capacitor stack at 0 V (film: wurtzite AlN (0001), both electrodes: Ru (0001)), 8 cation planes thick, hcp Ru strained to fit the film, abrupt single-domain model, with 1 N added for each outermost cation at its top interface, polarized away from the top interface, at the interface that the polarization points away from; r2SCAN+rVV10 (remark: not checked against measurements); areal density of N-N bonds 8.0 per nm²; shortest length of N-N bonds 1.42 Å; mean length of N-N bonds 1.42 Å